With PBE, we obtain for Ca₂Ag₃Ga₃ [#6] (biaxially strained by +3% in the (010) plane) a V/N of 22.3 Å³/atom.